Calculated properties

At the r2SCAN+U+rVV10 level, zinc manganese oxide (ZnMn3O10) [P1] shows a volume of 12.7 Å³/atom.
According to r²SCAN, the Mg-Zn-Ga compound Mg2ZnGa5 [Pbam] has an electrons per atom (filled shells, Zn 3d) of 10, a band centre from the Fermi level (filled shells, Zn 3d) of -7.75 eV, an electrons per atom (filled shells, Ga 4s) of 1.3, a band centre from the Fermi level (filled shells, Ga 4s) of -5.85 eV, an electrons per atom (filled shells, Ga 4p) of 2.4 and a band centre from the Fermi level (filled shells, Ga 4p) of -3.86 eV.
At the r²SCAN level, strontium niobium oxide (Sr6NbO8) [Fm-3m] shows a mean electron effective mass of 1.10 m_e.
According to HSE06, calcium magnesium manganese oxide (CaMg14MnO16) [Pmmm] has a sizes of the largest moments within atomic spheres (Mn) of 4.11 μB.
At the r²SCAN level, Eu3Zn2Sb3O14 [R-3m] shows an electrons per atom (filled shells, Sb 5s) of 0.7, a band centre from the valence band top (filled shells, Sb 5s) of -8.40 eV, an electrons per atom (filled shells, Sb 5p) of 1.1, a band centre from the valence band top (filled shells, Sb 5p) of -5.14 eV, an electrons per atom (filled shells, O 2p) of 5.0 and a band centre from the valence band top (filled shells, O 2p) of -2.74 eV.
According to r²SCAN, the Hf-Pd-Au compound Hf4Pd15Au [P4/mmm] has a resistivity times mean free path along worst axis of 62.3 ×10⁻¹⁶ Ω m².
According to r2SCAN+rVV10, C27H28AsI2PPd [P1] has an electron mass (at 12° from c) of 5.6 m_e, an electron mass (at 14° from [111]) of 12 m_e and an electron mass (at 15° from [1−10]) of 48 m_e.
At the r²SCAN level, hcp cesium shows a mean Bader charge (Cs) of 0.02 e.
At the HSE06 level, MgCrSi2O6 [P2_1/c] shows a sizes of the largest moments within atomic spheres (Cr) of 3.15 μB.
At the r2SCAN+U shifted to the HSE06 gap level, CoTi(PO4)2 [P-1] shows a refractive index at 589 nm (at 35° from a) of 1.89, a refractive index at 589 nm (at 12° from b) of 1.90 and a refractive index at 589 nm (at 34° from c) of 1.97.
At the r²SCAN level, Li7H5O [Cmcm] shows an electron mass (along c) of 0.33 m_e, an electron mass (along a) of 1.1 m_e and an electron mass (along b) of 4.4 m_e.
At the r²SCAN level, Rh2AgSn4 [R-3m] shows a states at the Fermi level of 0.38 per eV per atom.
At the r²SCAN level, Li2Ca2Si5O13 [P-1] shows a formation energy of -3.06 eV/atom.
According to r2SCAN+U+rVV10, thallium titanium tin chloride (TlTiSn2Cl8) [P-1] has an electron mass (at 12° from the normal to the ab plane) of 8.5 m_e, an electron mass (at 13° from [1−10]) of 10 m_e and an electron mass (at 13° from [110]) of 12 m_e.
At the HSE06 level, C7H11NNiO8 [P-1] shows a sizes of the largest moments within atomic spheres (Ni) of 1.75 μB.
At the r²SCAN level, Ti3CuZn2 [P4/mmm] shows a states at the Fermi level per eV per atom of its element (Ti 3d) of 0.87, a states at the Fermi level per eV per atom of its element (Cu 3d) of 0.13 and a states at the Fermi level per eV per atom of its element (Zn 3d) of 0.017.
At the r2SCAN+rVV10 level, Hg3(BO3)2 (mercury(II) orthoborate) [R-3c] shows a mean electron effective mass of 1.30 m_e.
At the r2SCAN+U shifted to the HSE06 gap level, CuMnO3 [P-1] shows a refractive index at 589 nm (at 41° from c) of 2.67, a refractive index at 589 nm (at 37° from b) of 2.90 and a refractive index at 589 nm (at 38° from a) of 2.96.
At the r²SCAN level, titanium tantalum phosphide (Ti5Ta5P6) [Amm2] shows an absorption of a small sphere in water (400 to 700 nm) of 12 μm²/μm³ and an absorption of a small sphere in water (700 to 1350 nm) of 4.0 μm²/μm³.
According to r²SCAN, the Pt-In-Ga compound PtInGa2 [Cmcm] has a resistivity times mean free path along worst axis of 18.7 ×10⁻¹⁶ Ω m².
According to r2SCAN+U, cesium strontium plutonium bromide (Cs3SrPu2Br9) [P-3m1] has a field gradient Vzz (Sr) of -0.24 ×10²¹ V/m², a field gradient's asymmetry (Sr) of 0.00, a quadrupole coupling size (Sr) of 1.76 MHz and a highest NQR line (Sr) of 0.293 MHz.
At the r2SCAN+rVV10 level, TiBr4 [P21/c] shows a formation energy of -1.33 eV/atom. In experiments on it, the formation enthalpy is -618 kJ/mol, or -1.28 eV/atom (SnBr4 type).
According to r²SCAN, monoclinic silver antimony sulfide [C2/c] has an elastic constant (C44) of 10.6 GPa, an elastic constant (C55) of 11.6 GPa, an elastic constant (C66) of 16.4 GPa, an elastic constant (C15) of -7.0 GPa, an elastic constant (C25) of -1.6 GPa and an elastic constant (C35) of -5.3 GPa.
At the r2SCAN+rVV10 level, Yb(OH)2Cl [Pnma] shows a gap slope with pressure of 36.7 meV/GPa, a calculated gap slope with log volume of -2.22 eV, a calculated least direct gap slope with log volume of -2.35 eV, a log moment slope with log volume of -0.02 and a hydrostatic bulk modulus of 60.4 GPa.